H at a subsurface interstitial position under TiN(100), H areal density 1.4 nm⁻², energetically preferred site in the top 2.15 Å of the solid / rev-vdW-DF2 (remark: this method missed its lab check on pure metals) / absorption energy (H taken from gaseous ½ H2, negative if exothermic) 2.06 eV
subsurface interstitial S under the Rh(110) surface, 1.6 S atoms/nm², most stable site up to 2.15 Å deep / r2SCAN+rVV10 on rescaled rev-vdW-DF2 geometries (remark: the same calculation in rev-vdW-DF2 missed its lab check on pure metals; a host atom moved far off its site) / absorption energy (S taken from gaseous H2S minus H2, negative if exothermic) 0.85 eV / energy relative to S on the surface 3.40 eV
Si-terminated PtSi(011) with subsurface interstitial P, axis convention b < a < c, θ(P) = 1.3 nm⁻², preferred site between 2.37 and 4.73 Å deep / BEEF-vdW on rescaled rev-vdW-DF2 geometries (remark: the same calculation in rev-vdW-DF2 missed its lab check on pure metals; metastable, as a structure with a displaced host atom lies lower) / absorption energy (P taken from gaseous PH3 minus 3/2 H2, negative if exothermic) 2.94 eV / energy relative to P on the surface 3.17 eV
Al-terminated NiAl(100) with subsurface interstitial H, H in its lowest-energy position at 2.15–4.3 Å depth, 1.5 atoms nm⁻² / rev-vdW-DF2 (remark: this method missed its lab check on pure metals; the clean slab may be magnetic) / absorption energy (H taken from gaseous ½ H2, negative if exothermic) 0.76 eV
N in a subsurface interstitial site of stepped Ru(10-15), N in its lowest-energy position at 2.15–4.3 Å depth, 1.0 atoms nm⁻² / rev-vdW-DF2 (remark: this method missed its lab check on pure metals) / absorption energy (N taken from gaseous NH3 minus 3/2 H2, negative if exothermic) 2.48 eV / energy relative to N on the surface 2.99 eV
subsurface interstitial S under the Cu(100) surface, 1.7 S atoms/nm², most stable site 2.15 to 4.3 Å deep / BEEF-vdW on rescaled rev-vdW-DF2 geometries (remark: the same calculation in rev-vdW-DF2 missed its lab check on pure metals) / absorption energy (S taken from gaseous H2S minus H2, negative if exothermic) 2.25 eV / energy relative to S on the surface 3.83 eV